[PBEsol] Ba2Zn (I4/mmm, No. 139): D(E) averaged from about 0.2 eV below to about 0.2 eV above E_F = 1.023 states/eV per atom, average band velocity magnitude at E_F = 4.088 10⁵ m/s, direction-averaged Drude plasma frequency = 3.668 eV, ħω_p,ab = 3.963 eV, ħω_p,c = 2.992 eV, ρ_0λ averaged over transport directions = 15.93 10⁻¹⁶ Ω m²
[GFN1-xTB (tight binding)] NbPt2S2Se4 (P3m1, No. 156): D(E) averaged from about 0.2 eV below to about 0.2 eV above E_F = 0.965 states/eV per atom
[optB86b-vdW] Ta2AlCo5 (C222, No. 21), uniaxial strain ∥ [100]: +2.4%: D(E) averaged from about 0.2 eV below to about 0.2 eV above E_F = 0.972 states/eV per atom, spin polarization near the Fermi level = -28.84 %, maximum local spin moment = 0.937 μ_B
[PBEsol] La2Ni2GaAs (P-6m2, No. 187): D(E) averaged from about 0.2 eV below to about 0.2 eV above E_F = 0.779 states/eV per atom, G_Hill = 12.57 GPa, E_Hill = 36.08 GPa, C11 = 132.8 GPa, C12 = 107.1 GPa, C13 = 67.67 GPa
[LDA] CaHf2Ir2 (I4/mmm, No. 139), lattice fixed to that of CaNb2Ir2: D(E) averaged from about 0.2 eV below to about 0.2 eV above E_F = 0.677 states/eV per atom
[HSE06] NbPd2 (Cmcm, No. 63): D(E) averaged from about 0.2 eV below to about 0.2 eV above E_F = 0.641 states/eV per atom
[WC] MgVGe (P4/nmm), at 6 GPa: D(E) averaged from about 0.2 eV below to about 0.2 eV above E_F = 0.509 states/eV per atom
[mBEEF] Rh2ZnIn (P4/mmm, No. 123), under biaxial strain of -2% in the (110) plane: D(E) averaged from about 0.2 eV below to about 0.2 eV above E_F = 0.292 states/eV per atom, average band velocity magnitude at E_F = 6.917 10⁵ m/s, energy difference ΔE with respect to the unstrained lattice = 14.30 meV atom⁻¹, average in-plane stress (tensile positive) = -7.569 GPa
[PBEsol] ordered Ti0.5Hf0.5Ga3 (P4/mmm, No. 123) (remark: doubtful): D(E) averaged from about 0.2 eV below to about 0.2 eV above E_F = 0.531 states/eV per atom
[r2SCAN] HfRu2P2 (I4/mmm, No. 139): D(E) averaged from about 0.2 eV below to about 0.2 eV above E_F = 0.324 states/eV per atom
[PBEsol+SOC] FeCo2Sn4 (I4/mmm, No. 139): D(E) averaged from about 0.2 eV below to about 0.2 eV above E_F = 0.685 states/eV per atom, maximum local spin moment = 1.525 μ_B, largest magnitude of the atomic orbital moment μ_L = 0.081 μ_B
[WC] ordered TaHfGe0.5Si0.5 (P4mm, No. 99): D(E) averaged from about 0.2 eV below to about 0.2 eV above E_F = 0.635 states/eV per atom